{"compound": "MgSixGe1−xN2 (x = 0.5)", "space_group": "Pna21", "system": "random mixed crystal", "method": "r2SCAN meta-GGA", "volume [Å3/atom]": 11.2}
{"compound": "Y2Fe17C3", "space_group": "R-3m", "method": "r2SCAN meta-GGA", "volume [Å3/atom]": 12.5}
{"compound": "2H-VS2", "space_group": "P63/mmc", "method": "r2SCAN+rVV10", "volume [Å3/atom]": 19.5}
{"compound": "SnxTi1−xO2 (x = 0.238)", "space_group": "P42/mnm", "system": "random mixed crystal", "method": "r2SCAN meta-GGA", "volume [Å3/atom]": 10.8}
{"compound": "MgxZn1−xTe (x = 0.622)", "space_group": "F-43m", "system": "random mixed crystal", "method": "r2SCAN+rVV10", "volume [Å3/atom]": 31.3}
{"compound": "LuScSi2O7", "space_group": "C2/m", "system": "random mixed crystal", "method": "r2SCAN meta-GGA", "volume [Å3/atom]": 12.0}
{"compound": "InxAl1−xN (x = 0.25)", "space_group": "P63mc", "system": "random mixed crystal", "method": "r2SCAN meta-GGA", "volume [Å3/atom]": 11.6}
{"compound": "CaxMg1−xO (x = 0.492)", "space_group": "Fm-3m", "system": "random mixed crystal", "method": "r2SCAN meta-GGA", "volume [Å3/atom]": 11.6}